DFT results

Crystal	Symmetry	System	Method	Remark	Result
zinc-blende GaP	F-43m	vacancy of Ga next to a vacancy of P, in its lowest form at each charge	DD-r²SCAN	not checked against measurements	minimum eigenvalue of the elastic dipole tensor P(q = -2), electron chemical potential at the VBM (positive for a defect that expands the host) -18.2 eV; elastic dipole P_mid (intermediate eigenvalue, positive for outward expansion of the crystal), charge -2, E_F = VBM -9.1 eV; highest elastic dipole principal value for the defect with charge -2, Fermi level at the top of the valence band (expansion positive) -8.3 eV
GaN	-	N interstitial adjacent to a N interstitial (N_{i}–N_{i}), ground-state structure at each charge state q	DD-r²SCAN	not checked against measurements	minimum principal component of the elastic dipole tensor for q = 0 (positive = expansive) 16.0 eV; middle principal value of the elastic dipole tensor P_ij at q = 0 (positive = expands the crystal) 24.0 eV; elastic dipole tensor, max. principal value (q = 0, > 0 for expansion) 34.3 eV
monoclinic ZrO2	P21/c	Fe on Zr's site, in its lowest form at each charge	DD-r²SCAN	the supercell may bias an open shell's anisotropy; not checked against measurements	minimum eigenvalue of the elastic dipole tensor P(q = -1), electron chemical potential at the VBM (positive for a defect that expands the host) -8.0 eV; elastic dipole P_mid (intermediate eigenvalue, positive for outward expansion of the crystal), charge -1, E_F = VBM -2.5 eV; highest elastic dipole principal value for the defect with charge -1, Fermi level at the top of the valence band (expansion positive) 0.0 eV
cubic Y2O3	Ia-3	interstitial Ga, in the lowest form on its migration path	hybrid DFT (HSE06)	a rival form or path lies close; not checked against measurements	minimum eigenvalue of the elastic dipole tensor P(q = +1), electron chemical potential at the VBM (positive for a defect that expands the host) 6.2 eV; elastic dipole P_mid (intermediate eigenvalue, positive for outward expansion of the crystal), charge +1, E_F = VBM 6.2 eV; highest elastic dipole principal value for the defect with charge +1, Fermi level at the top of the valence band (expansion positive) 18.5 eV